Ni2BiPTe2 [Pm]; optB88-vdW (remark: doubtful: it includes the strain energy of another functional's geometry); E_mix (ref. NiPTe and NiBiTe, both P3m1): 6.210 meV/atom